{"compound": "B2CaGa2O7", "space_group": "#167", "method": "r2SCAN meta-GGA", "electronic permittivity by r2SCAN": 2.59}
{"compound": "NbO5V", "space_group": "#85", "method": "r2SCAN meta-GGA", "electronic permittivity by r2SCAN": 5.15}
{"compound": "AsCdLaSe", "space_group": "#156", "method": "r2SCAN meta-GGA", "electronic permittivity by r2SCAN": 8.96}
{"compound": "SiTe3Y", "space_group": "#14", "method": "r2SCAN meta-GGA", "electronic permittivity by r2SCAN": 9.92}
{"compound": "sulvanite Cu3S4V", "method": "r2SCAN meta-GGA", "electronic permittivity by r2SCAN": 6.83}
{"compound": "Zn2SnGeN4", "space_group": "Pmn21", "method": "r2SCAN meta-GGA", "electronic permittivity by r2SCAN": 6.27}
{"compound": "monticellite (calcium magnesium orthosilicate)", "method": "r2SCAN meta-GGA", "electronic permittivity by r2SCAN": 2.75}
{"compound": "SiC (carborundum)", "space_group": "#36", "experiment": "SiC (phase not stated): electronic permittivity = 6.7 (table mostly at 300 K)", "method": "r2SCAN meta-GGA", "electronic permittivity by r2SCAN": 6.41}